Simulation summary

Within r2SCAN meta-GGA, the tetragonal CdIn2SnAs4(211) surface (I-42m) is found to have an E_surf of 0.64 J m⁻².
the tetragonal Zr2N(101) surface (P4_2/mnm) was studied in r2SCAN meta-GGA, where its E_surf equals 2.31 J m⁻².
The (0001) surface of YRh5 (P6/mmm) was studied in r2SCAN meta-GGA, where its E_surf equals 2.11 J m⁻².
the tetragonal Sc2MgSi2(210) surface (P4/mbm) was studied in r2SCAN meta-GGA, where its E_surf equals 1.57 J m⁻².
the wurtzite-derived Mg2PN3(100) surface was studied in r2SCAN meta-GGA, where its E_surf equals 1.52 J m⁻².
Within r2SCAN+U, the hexagonal Sr2CrNbO6(10-10) surface (P6_3/mmc) is found to have an E_surf of 1.59 J m⁻².
Within r2SCAN meta-GGA, the γ-zirconium monohydride(112) surface is found to have an E_surf of 1.83 J m⁻².
the monoclinic Li3Zn3Ti6O16(010) surface (P2_1) was studied in r2SCAN meta-GGA (remark: may be polar), where its E_surf equals 1.05 J m⁻².
the orthorhombic Li2SiSe3(010) surface (Cmc2_1) was studied in r2SCAN+D4, where its E_surf equals 0.37 J m⁻².
Within r2SCAN+rVV10, the triclinic Ag4TeS5(1-11) surface (P-1) is found to have an E_surf of 0.39 J m⁻².
The (111) surface of AlCl3 (C2/m) was studied in r2SCAN+rVV10, where its E_surf equals 0.21 J m⁻².
Within r2SCAN meta-GGA, the (01-15) surface of Cu3Zr3Te8 (R-3m) is found to have an E_surf of 0.25 J m⁻².
Within r2SCAN+rVV10, the (100) surface of ZnTa2O6 (P42/mnm) is found to have an E_surf of 1.36 J m⁻².
Within r2SCAN meta-GGA, the tetragonal Ba3IrO7(100) surface (P4/mbm) is found to have an E_surf of 0.47 J m⁻².
the orthorhombic LaIrIn2(170) surface (Cmcm) was studied in DFT (PBEsol), where its E_surf equals 1.00 J m⁻².
Within r2SCAN+rVV10, the monoclinic Bi3SbS6(10-2) surface (P2_1/m) is found to have an E_surf of 0.30 J m⁻².
Within r2SCAN meta-GGA, the tetragonal Cd2SnSiP4(103) surface (I-4) (remark: may be polar) is found to have an E_surf of 0.84 J m⁻².
Within r2SCAN+rVV10, the monoclinic Y5Te8(001) surface (C2/m) is found to have an E_surf of 0.52 J m⁻².
Within r2SCAN meta-GGA, the tetragonal BaSr3Ti4O12(100) surface (P4/mmm) is found to have an E_surf of 1.21 J m⁻².
the tetragonal AgCd2AlTe4(110) surface (I-4) was studied in r2SCAN meta-GGA (remark: may be polar), where its E_surf equals 0.35 J m⁻².
Within r2SCAN meta-GGA, the orthorhombic SrAuGa(011) surface (Imm2) is found to have an E_surf of 0.63 J m⁻².
A (01-15) slab of rhombohedral NiTiO3 (nickel titanium oxide) (R3c) was studied in r2SCAN+U, where its E_surf equals 1.59 J m⁻².
Within r2SCAN meta-GGA, the tetragonal VPd6Al(001) surface (P4/mmm) is found to have an E_surf of 1.63 J m⁻².
Within r2SCAN+rVV10, a (11-20) slab of rhombohedral GaS (gallium(II) sulfide) (R3m) is found to have an E_surf of 0.97 J m⁻².
Within r2SCAN meta-GGA, the (01-11) surface of Ir2Au (P-3m1) is found to have an E_surf of 1.73 J m⁻².
the monoclinic La3Mg7Tl4(112) surface (C2/m) was studied in r2SCAN meta-GGA, where its E_surf equals 0.82 J m⁻².
The (110) surface of Ag2MoO4 (Fd-3m) was studied in r2SCAN+rVV10, where its E_surf equals 0.65 J m⁻².
The (106) surface of AgCdGaTe3 (I-42d) was studied in r2SCAN meta-GGA, where its E_surf equals 0.31 J m⁻².
the μ-Nb6Co7(10-14) surface was studied in r2SCAN+rVV10, where its E_surf equals 3.00 J m⁻².
the hexagonal PaPt2Al(0001) surface (P6_3/mmc) was studied in r2SCAN meta-GGA, where its E_surf equals 1.82 J m⁻².
Within r2SCAN meta-GGA, the (101) surface of Ba2S3 (I41md) (remark: may be polar) is found to have an E_surf of 0.54 J m⁻².
the tetragonal Ta2Ga(321) surface (I4/mcm) was studied in r2SCAN meta-GGA, where its E_surf equals 2.77 J m⁻².